Calculations on ScAlN2 [Pmc21] with HSE06 yield a net magnetic moment μ of 0.00 Bohr magnetons per atom.
Calculations on TiS2 [Pnma] with r2SCAN yield a net magnetic moment μ of 0.00 Bohr magnetons per atom.
Calculations on GaIrBa2 [R3m] with rev-vdW-DF2 yield a net magnetic moment μ of 0.00 Bohr magnetons per atom.
With r2SCAN, we obtain for V2NbC [Cmmm] a net magnetic moment μ of 0.00 Bohr magnetons per atom.
With vdW-DF-cx, we obtain for K2NiF4-type RuBa2O4 [I4/mmm] (remark: the magnetic order is undecided) a net magnetic moment μ of 0.00 Bohr magnetons per atom.
With r2SCANh, we obtain for LiBiO3 [Pccn] a net magnetic moment μ of 0.00 Bohr magnetons per atom.
Calculations on FeMn3S6 [R-3] with r2SCAN+rVV10 yield a net magnetic moment μ of 0.70 Bohr magnetons per atom.
Calculations on Pt4SeS3 [P-4m2] with r2SCAN yield a net magnetic moment μ of 0.00 Bohr magnetons per atom.
With r2SCAN, we obtain for Sn6Mn6Zr [P6/mmm] a net magnetic moment μ of 0.00 Bohr magnetons per atom.
Calculations on BiGaMg14 [P-6m2] with r2SCAN yield a net magnetic moment μ of 0.00 Bohr magnetons per atom.
Calculations on Cd2HgTe3 [Cc] with B3LYP yield a net magnetic moment μ of 0.00 Bohr magnetons per atom.
Calculations on Ni2MnTi3P6O24 [R3] with r2SCAN+U yield a net magnetic moment μ of 0.00 Bohr magnetons per atom.
Calculations on BaHgIn [Imm2] with r2SCAN yield a net magnetic moment μ of 0.00 Bohr magnetons per atom.
Calculations on CaBiTaO5 [Pbca] with HSE06 yield a net magnetic moment μ of 0.00 Bohr magnetons per atom.
With r2SCAN+rVV10, we obtain for PbLa2Ge2 [Cmmm] a net magnetic moment μ of 0.00 Bohr magnetons per atom.
Calculations on In2CuMg [Cmcm] with r2SCAN+rVV10 yield a net magnetic moment μ of 0.00 Bohr magnetons per atom.
With r2SCAN+rVV10, we obtain for NaCsF2 [Cmcm] a net magnetic moment μ of 0.00 Bohr magnetons per atom.
Calculations on YbAgSi [P-62m] with r2SCAN (remark: the magnetic order is undecided) yield a net magnetic moment μ of 0.15 Bohr magnetons per atom.
Calculations on BiBa3N [P6_3/mmc] with r2SCAN+rVV10 yield a net magnetic moment μ of 0.00 Bohr magnetons per atom.
Calculations on Ni2RaF6 [P-31m] with r2SCAN+U (remark: the magnetic order is undecided) yield a net magnetic moment μ of 0.00 Bohr magnetons per atom.
Calculations on AuAgS2 [C2/m] with r2SCAN yield a net magnetic moment μ of 0.00 Bohr magnetons per atom.
Calculations on melilite-type ZnBa2Ge2O7 with r2SCAN yield a net magnetic moment μ of 0.00 Bohr magnetons per atom.
With r2SCAN, we obtain for GaAgGeS4 [P1] a net magnetic moment μ of 0.00 Bohr magnetons per atom.
Calculations on Lu2Ge2O7 [C2/m] with r2SCAN yield a net magnetic moment μ of 0.00 Bohr magnetons per atom.